Computed values

Formula & Space group & System & Functional & Remark & Result \\
\hline
Sc2GeTe & R-3m & - & r2SCAN & - & resistivity ρ at 300 K 24.3 uOhm cm \\
Cs2PoSeS & C2/m & - & r2SCAN & - & net magnetic moment μ 0.00 μB per atom \\
BiSb2TeBr & R3m & - & rev-vdW-DF2 & - & crystallographic density D$_x$ 6.43 g/cm³; energy relative to the most stable decomposition products 36 meV atom⁻¹ \\
orthorhombic KLuZnSe$_3$ & Cmcm & - & HSE06 & - & net magnetic moment μ 0.00 μB per atom \\
tetragonal MgTcP & P4/nmm & - & r2SCAN & - & net magnetic moment μ 0.00 μB per atom \\
cubic La$_3$Sn & Pm$\bar{3}$m & - & r²SCAN+rVV10 & - & principal component of the electric field gradient at the lanthanum nucleus 14.55 10²¹ V/m²; highest nuclear quadrupole resonance frequency of lanthanum-139 15.53 MHz \\
hexagonal LaMgTl & P$\bar{6}$2m & - & r2SCAN & - & net magnetic moment μ 0.00 μB per atom \\
trigonal K$_3$TmV$_2$O$_8$ & P$\bar{3}$m1 & - & r2SCAN & 4f moments left out & net magnetic moment μ 0.00 μB per atom \\
orthorhombic Sr$_5$In$_4$N$_2$ & Immm & - & r²SCAN+rVV10 & - & transport spin polarization (negative if minority spins dominate) 0.0 %; r.m.s. velocity on the Fermi surface 6.76 10⁵ m/s; minimum plasma energy ħω_p over all directions 0.33 eV; ρλ product 32.6 10⁻¹⁶ Ω m²; ρ × λ (best axis) 16.8 10⁻¹⁶ Ω m²; ħω_p (largest principal component) 4.96 eV \\
tetragonal Sc$_2$IrH$_2$ & I4/mmm & - & PBEsol & - & ρ$_{el}$-ph (T = 300 K, lowest-resistivity direction) 8.91 uOhm cm; electrical resistivity anisotropy ratio (max/min) 1.16; phonon-limited electrical resistivity at 77 K from the Ziman formula 1.03 uOhm cm; temperature coefficient of resistivity (TCR) due to electron-phonon scattering at 300 K 0.423 % per K; Drude transport lifetime τ$_{tr}$ at T = 300 K 31.0 fs; ħω_p (PBEsol) 4.01 eV \\
orthorhombic ZnSeO$_4$ & Cmcm & window: 700 1400 & r2SCAN & - & frequency of the most intense Raman mode in the 700–1400 cm⁻¹ range 875 cm-1; differential Raman cross-section per unit volume of the most intense peak between 700 and 1400 cm⁻¹ 358.9 10⁻⁹ per cm and steradian; Raman efficiency summed over all non-longitudinal modes between 700 and 1400 cm⁻¹ 746.2 10⁻⁹ per cm and steradian; contribution of the strongest Raman mode between 700 and 1400 cm⁻¹ to the total peak area above 50 cm⁻¹ (without longitudinal optical modes) 35 %; frequency of the highest optical mode at q = 0 neglecting LO–TO splitting 926 cm-1 \\
orthorhombic Al$_2$TeS$_2$ & Cmc2$_1$ & - & r²SCAN+rVV10 & - & crystallographic density D$_x$ 3.23 g/cm³; atomization energy per atom 4.20 eV per atom \\